Calculated properties

With PBEsol, we obtain for Mg3ZnO4 (space group Pmm2) (at 16 GPa) a lowest ω_opt(Γ) (< 0 if imaginary) of 58.39 cm^-1, a Tr(κ_L)/3 at 300 K of 39.16 W m-1 K-1 and an average lattice thermal conductivity of the isotopically pure crystal at 300 K of 41.09 W m-1 K-1.
Calculations on hexagonal KScPo2 (space group P63/mmc, No. 194) with r2SCAN yield a lowest ω_opt(Γ) (< 0 if imaginary) of 24.12 cm^-1, a direction-averaged optical dielectric constant of 8.308 and a polarization-averaged long-wavelength refractive index of 2.882.
With PET-OMat-S (machine-learned potential), we obtain for tetragonal LaCoCd5 (space group P4/mmm, No. 123) (constrained to the LaCoIn5 lattice) a lowest ω_opt(Γ) (< 0 if imaginary) of 31.83 cm^-1.
Calculations on orthorhombic In3AlAs2Sb2 (space group Cmm2, No. 35) (uniaxial strain ∥ [010]: -0.5%) with r2SCAN yield a lowest ω_opt(Γ) (< 0 if imaginary) of 45.63 cm^-1.
Calculations on monoclinic MgH4O2I2 (space group C2/m, No. 12) with PBEsol yield a lowest ω_opt(Γ) (< 0 if imaginary) of 35.53 cm^-1, a direction-averaged optical dielectric constant of 3.072 and a polarization-averaged long-wavelength refractive index of 1.753.
Calculations on tetragonal Mg4ScAg (space group P4/mmm, No. 123) with HSE06 yield a lowest ω_opt(Γ) (< 0 if imaginary) of 83.49 cm^-1.
With PET-OMat-S+D3(BJ) (machine-learned potential), we obtain for monoclinic Li2TeIBr5 (space group Cm, No. 8) a lowest ω_opt(Γ) (< 0 if imaginary) of 60.79 cm^-1.
With EAM (force field), we obtain for monoclinic Zr4Mo (space group C2/m, No. 12) a lowest ω_opt(Γ) (< 0 if imaginary) of 31.10 cm^-1.
With LDA, we obtain for cubic ordered Al0.25In0.75S (space group Pm-3m, No. 221) a lowest ω_opt(Γ) (< 0 if imaginary) of -95.36 cm^-1.
Calculations on rhombohedral RbYIn2F6 (space group R3, No. 146) (under an applied pressure of 6 GPa) with HSE06 yield a lowest ω_opt(Γ) (< 0 if imaginary) of 53.79 cm^-1.
With HSE06, we obtain for tetragonal Ni2PtPd (space group P4/mmm, No. 123) a lowest ω_opt(Γ) (< 0 if imaginary) of 128.7 cm^-1.
Calculations on cubic HfFeIrIn (space group F-43m, No. 216) (under biaxial strain of -1.2% in the (110) plane) with PET-MAD-S 1.6 (machine-learned potential) yield a lowest ω_opt(Γ) (< 0 if imaginary) of 162.7 cm^-1.
With r²SCAN+D3(BJ), we obtain for monoclinic ZrTe2S (space group P21/m, No. 11) (constrained to the TiTe2S lattice) a lowest ω_opt(Γ) (< 0 if imaginary) of 59.98 cm^-1.
With PBEsol, we obtain for CdZnPb2Sb4 (space group I-4) a lowest ω_opt(Γ) (< 0 if imaginary) of 29.31 cm^-1.
Calculations on cubic Cs3TeO4H (space group P-43m, No. 215) with r2SCAN yield a lowest ω_opt(Γ) (< 0 if imaginary) of 29.24 cm^-1.
Calculations on Zr2TaNbGe2 (space group Immm) (+1.5% biaxial strain in the (001) plane) with PET-OMat-S (machine-learned potential) yield a lowest ω_opt(Γ) (< 0 if imaginary) of 102.9 cm^-1.
Calculations on CaAuAs (space group P-6m2) (+4.5% uniaxial strain along [1-100], other dimensions held) with PET-MAD-S 1.6 (machine-learned potential) yield a lowest ω_opt(Γ) (< 0 if imaginary) of 53.95 cm^-1.
With PET-OMat-S (machine-learned potential), we obtain for tetragonal Rb2Na2SeTe (space group P4mm, No. 99) a lowest ω_opt(Γ) (< 0 if imaginary) of 51.19 cm^-1.
With MACE-MPA-0 (machine-learned potential), we obtain for tetragonal Be2GeSiP4 (space group I-4, No. 82) a lowest ω_opt(Γ) (< 0 if imaginary) of 144.6 cm^-1.
With r2SCAN, we obtain for orthorhombic In2AlBAs4 (space group Amm2, No. 38) (under biaxial strain of +0.75% in the (001) plane) a lowest ω_opt(Γ) (< 0 if imaginary) of 48.78 cm^-1.
Calculations on rhombohedral magnesium telluride (MgTe) (space group R3m, No. 160) with PBEsol yield a lowest ω_opt(Γ) (< 0 if imaginary) of 33.17 cm^-1, a Tr(κ_L)/3 at 300 K of 7.744 W m-1 K-1, a κ_lat ⊥ c at 300 K of 7.764 W m-1 K-1, a κ_L,c(300 K) of 7.703 W m-1 K-1 and an average lattice thermal conductivity of the isotopically pure crystal at 300 K of 7.948 W m-1 K-1.
With SevenNet-l3i5 (machine-learned potential), we obtain for tetragonal MoPdNi2Ge2 (space group P4mm, No. 99) (uniaxial strain ∥ [001]: -1.5%) a lowest ω_opt(Γ) (< 0 if imaginary) of 81.41 cm^-1.
With PET-OMAD-S (machine-learned potential), we obtain for hexagonal Sc3CuIn3Si2 (space group P-62m, No. 189) a lowest ω_opt(Γ) (< 0 if imaginary) of 91.77 cm^-1.
Calculations on LaZr2Ir2 (space group I4/mmm) (at 2 GPa) with PBEsol yield a lowest ω_opt(Γ) (< 0 if imaginary) of 78.93 cm^-1.
With PBEsol, we obtain for monoclinic K2CaZrS4 (space group P2/m, No. 10) a lowest ω_opt(Γ) (< 0 if imaginary) of 76.07 cm^-1.
Calculations on Ba4Zn2SbAsBi2 (space group Cm) (on the lattice of Sr4Zn2SbAsBi2) with PET-OMAD-S (machine-learned potential) yield a lowest ω_opt(Γ) (< 0 if imaginary) of 28.70 cm^-1.
With PET-OMat-S (machine-learned potential), we obtain for tetragonal Ba3Sc2S6 (space group I4/mmm, No. 139) a lowest ω_opt(Γ) (< 0 if imaginary) of 41.80 cm^-1.
Calculations on Pt7Ni (space group Fm-3m) with r2SCAN yield a lowest ω_opt(Γ) (< 0 if imaginary) of 77.64 cm^-1.
Calculations on orthorhombic BaSrPt2Ge6 (space group Amm2, No. 38) (-1.5% axial strain along [001] at fixed cross-section) with r2SCAN yield a lowest ω_opt(Γ) (< 0 if imaginary) of 84.29 cm^-1.
Calculations on SrSiO3 (space group Pm-3m) with PBEsol yield a lowest ω_opt(Γ) (< 0 if imaginary) of 243.5 cm^-1.
With r2SCAN, we obtain for orthorhombic SrCaIr2Fe2Si4 (space group C222, No. 21) a lowest ω_opt(Γ) (< 0 if imaginary) of 113.3 cm^-1.
Calculations on hexagonal LuCuCd (space group P63/mmc, No. 194) with HISS yield a lowest ω_opt(Γ) (< 0 if imaginary) of 73.87 cm^-1.